Computed values

At the r2SCAN+rVV10//rev-vdW-DF2 level, the reaction MoCl4* → MoCl3* + Cl* on Mo(110) precovered with 7.1 NH per nm² (1.12 nm² cell) (remark: the same calculation in rev-vdW-DF2 missed its lab check on clean surfaces' barriers; the layer rearranges into a higher form than its reference, and a lower one may exist; it may split as it lands; the layer has a lower arrangement that the search missed; the search may have missed a lower arrangement of the layer) shows an ETS − EIS, with the adsorbed reactant as initial state of 0.36 eV. At the rev-vdW-DF2 level, the band of the Hf-O stretch of O bonded to Hf and Si (mixed with the motion of the slab's own bonds; Si-O stretch of O bonded to Hf and Si; one mode per cell) at the reacting site before the step O-H* + O-HfCl3* → (O)2HfCl2* + HCl (earlier: HfCl4 binds at O-H and loses Cl as HCl) on Si(100)-(2×1), with one OH and one H on each dimer, and every OH on the same side of the row (1.2 nm² cell) shows an ω_harm of 476 cm-1. At the HSE06 on r2SCAN geometries level, a Zn atom (bonded to 4 O; 2.72 Å from the defect) at an O vacancy (charge 0; the missing O was bonded to 2 In, 1 Ga and 1 Zn; nearest metals In at 1.7 Å, Ga at 1.8 Å, In at 2.7 Å, Zn at 2.7 Å and Ga at 3.6 Å) in amorphous In-Ga-Zn-O (In:Ga:Zn = 3:1:2) (remark: such values missed their lab check; a learned potential made the glass) shows a nuclear quadrupole coupling constant C_Q of ⁶⁷Zn of -24.1 MHz. According to optB88-vdW//rev-vdW-DF2, conversion of surface-bound cyclo[CCCH2CH2CCCH2CH2] to cyclo[CCCH2CH2CCCH2CH] by O adatoms, with OH* as co-product, on Ir(100) (remark: the same calculation in rev-vdW-DF2 missed its lab check) has an activation barrier with respect to the separately adsorbed reactants of 1.11 eV.